First-principles data

Task: estimate the r2SCAN result for neutral C at an interstitial site (C_i) in Mg12In3Bi (P4/mmm, no. 123) (32-atom supercell, elemental reference states) (remark: doubtful).
Answer: formation energy 0.2 eV

Task: estimate the r2SCAN result for a N-on-S substitution (N_S) in Nb3S (C2, no. 5) (substituted fraction x = 1/8).
Answer: substitution energy E_sub 1.5 eV